Computed values

compound  method  remark  thermochemical threshold energy at 0 K [eV]
the gas-phase dissociative ionization e⁻ + Re(O)H → ReH + O⁺ + 2 e⁻  r2SCAN-D4//ωB97X-D3(BJ)  not checked against measurements; includes a large, rough spin-orbit shift; a ground state's spin is unsure  20.54